Computed values

| formula | space group | case | method | remark | result | lab value |
|---|---|---|---|---|---|---|
| Zn2OS | I-42d | - | HSE06 hybrid DFT | - | volume per atom 15.4 A^3/atom | - |
| Rh2As | Pnma | gap: HSE06, wavelength: 193, period: 100, width: 30, height: 150 | PBEsol, with independent particles | - | n (film, λ = 193 nm) 2.15; film extinction coefficient at 193 nm 2.01 | - |
| rhombohedral nickel carbide | - | - | r2SCAN meta-GGA | - | photon-energy span of the hyperbolic band 0.00 eV; chroma √(a*² + b*²) 6; lightness in CIE L*a*b* colour space 75; a* 3; color coordinate b* 6; lowest plasma energy ħω_p over all polarisations 3.43 eV | - |
| zinc blende gallium phosphide | F-43m | - | G0W0 with spin-orbit coupling | - | computed E<sub>gap</sub> 2.39 eV | band gap 2.24 eV (sphalerite, 298 K) |
| RbC6 | P63/mmc | - | r2SCAN meta-GGA | - | absorption length at 30.4 nm (TDDFT) 32.3 nm; absorption length at 58.4 nm (TDDFT) 6.4 nm; 30.4 nm reflectivity calculated with time-dependent DFT 1.11 %; 58.4 nm reflectivity calculated with time-dependent DFT 13.0 % | - |
| MgRb2SiTe4 | I-42m | - | strained cells' levels (r²SCAN, without spin-orbit coupling) | - | DP constant for holes 1.0 eV | - |
| PtTl<sub>2</sub> | I4/mcm | - | the bands' velocities (r²SCAN, with PBEsol's spin-orbit correction) | - | plasma frequency ω<sub>p</sub> (r²SCAN, with any spin-orbit correction) 4.49 eV | - |
| Ag2MgGeTe4 | I-42m | - | HSE06 hybrid DFT | - | frequency of the highest optical mode at Γ calculated with the HSE06 hybrid functional, neglecting LO–TO splitting 252 1/cm; integrated molar absorption coefficient of the strongest IR line at the HSE06 level 701 km/mol per formula unit; total IR intensity per unit volume (HSE06) 4.50 km/mol per Å³; relative contribution of the most intense peak to the total infrared intensity at the HSE06 level 61 %; wavenumber of the most intense infrared band calculated with HSE06 213 1/cm | - |
| Sc<sub>3</sub>Pt<sub>4</sub>In | Pmma | - | r2SCAN meta-GGA | - | K<sub>0</sub> 151 GPa | - |
| LaBiO<sub>2</sub>I<sub>2</sub>(100) slab | P4mm | - | r²SCAN+D4 | perhaps lowered by a distortion | surface energy per unit area 0.62 J m⁻² | - |
| Rb2NaNbS4 | Fddd | - | r²SCAN+rVV10 with independent particles and HSE06's gap, at 589 nm | - | birefringence at 589 nm (if below the direct band gap) 0.034; index of refraction at λ = 589 nm (if hν is below the direct bandgap) 2.10 | - |
| CoAl<sub>4</sub> | Cmmm | - | r2SCAN meta-GGA | - | volume per atom 14.9 A^3/atom | - |